DFT results

| Compound | Symmetry | System | Method | Remark | WF [eV] |
|---|---|---|---|---|---|
| TiSi | Cmmm | (100) surface, 12.6 Å film | GGA-PBEsol | - | 3.9 |
| cubic YbPdBi (110) surface | F-43m, cubic | 7.0-Å-thick slab | r²SCAN | - | 3.9 |
| hexagonal LaRuZn (10-10) surface | P-62m, hexagonal | 6.0-Å-thick slab | MS-B86bl | - | 2.6 |
| tetragonal MnFe4Ni5 (101) surface | P4/m, tetragonal | 8.9-Å-thick slab | BLYP | - | 3.5 |
| cubic HfAuCuIn (110) surface | F-43m, cubic | 9.2-Å-thick slab | WC | - | 4.6 |
| cubic HfRuFeGa (110) surface | F-43m, cubic | 4.3-Å-thick slab | HSE06 | - | 3.8 |
| Zr6NO2 | Pnnm | (001) surface, 9.7 Å film | GGA-PBEsol | - | 3.0 |
| PdNi4 | - | (100) film, t_film ≈ 7 Å, surface ∥ parent {211}_cubic, outermost Ni → Fe | PBEsol+SOC | - | 4.4 |
| cubic SmTl (110) surface | Pm-3m, cubic | 5.5-Å-thick slab | GGA-PBEsol | doubtful: the cells may differ in a second way, such as a distortion that only some of them made, so their differences needn't come from the stated change | 3.0 |
| hexagonal ZrTiB4 (11-20) surface | P6/mmm, hexagonal | 6.2-Å-thick slab | GGA-PBEsol | - | 4.3 |
| tetragonal Pd2In3 (100) surface | P4/mbm, tetragonal | 10.9-Å-thick slab | v2-sregTM | - | 4.5 |
| hexagonal CuTiGe (11-20) surface | P63mc, hexagonal | 4.1-Å-thick slab | r²SCAN | - | 4.4 |
| monoclinic BaAs3 (010) surface | P21/c, monoclinic | 3.9-Å-thick slab | GGA-PBEsol | - | 3.9 |
| ZrWMoS6 | - | neutral Mo-on-S antisite (next to 2 Mo and 1 W) in a sheet, 27-atom cell | GGA-PBEsol | doubtful | 5.7 |
| monoclinic Y3Au2Ge4 (010) surface | C2/m, monoclinic | 8.7-Å-thick slab | r²SCAN | - | 3.7 |
| Mg4IrPtAl2 | P-6m2 | (11-20) surface, 6.5 Å film | GGA-PBEsol | - | 4.1 |
| W2S3Te | - | point defect Ta_{W} (next to 5 S and 1 Te) in a sheet, on 1 of 12 sublattice sites | GGA-PBEsol | doubtful: the cell isn't fully relaxed | 5.8 |
| tetragonal Hf2CrRh (110) surface | P4/mmm, tetragonal | 6.8-Å-thick slab | GGA-PBEsol | - | 4.2 |
| tetragonal LaCuZnGa2 (100) surface | I-4m2, tetragonal | 6.4-Å-thick slab | r²SCAN | - | 3.7 |
| orthorhombic NiAsS (010) surface | Pca21, orthorhombic | 11.2-Å-thick slab | r²SCAN | - | 5.0 |
| tetragonal SrAg2Al2 (110) surface | P4/nmm, tetragonal | 8.8-Å-thick slab | HSE12s | - | 3.7 |
| monoclinic Pd7In3 (110) surface | C2/m, monoclinic | 7.8-Å-thick slab | GGA-PBEsol | - | 4.6 |
| AuBi | - | (10-10) film, approximately 12 Å thick | LDA | - | 4.1 |
| NpTe | Fm-3m | (110) surface, 4.3 Å film | GGA-PBEsol | - | 3.6 |